Simulation summary

HSE06 with spin–orbit coupling run on LaCuO2 (space group P63/mmc, #194), p-type carriers finished: highest power factor over relaxation time (300 K) = 30 ×10¹⁰ W/(m K² s), highest power factor over relaxation time (600 K) = 50 ×10¹⁰ W/(m K² s), highest power factor over relaxation time (900 K) = 61 ×10¹⁰ W/(m K² s)